Calculated properties

DFT (PBEsol) predicts that MgIrAgIn in F-43m has a K_0 of 130 GPa.